Formula & Space group & Theory & ΔE_f [eV per atom] \\
\hline
La₂IrSi₂ & P4/mbm & PBE & -0.78 \\